AlN, phosphorus incorporated on the nitrogen sublattice (P_N), charge +1, spin 1/2, about C3v symmetry, nucleus: Al with 4 N at 1.88 to 1.90 Å, 3.63 Å from the atom with the most spin, mean of 6 alike by r2SCAN on HSE06 geometries (remark: the isotropic part lacks core polarization) → ²⁷Al isotropic hyperfine coupling constant -2.20 MHz, axial hyperfine coupling constant b of ²⁷Al with A∥ = a + 2b 0.29 MHz
α-Al2O3 [R-3c], C on Al's site next to interstitial O, charge 0, spin 1/2, about C1 symmetry, nucleus: Al with 6 O at 1.82 to 2.05 Å, 1.82 Å from the atom with the most spin by DD-PBE0 on HSE06 geometries (remark: this charge is never the stable one; the isotropic part lacks core polarization) → ²⁷Al isotropic hyperfine coupling constant -16.4 MHz, axial hyperfine coupling constant b of ²⁷Al with A∥ = a + 2b 0.94 MHz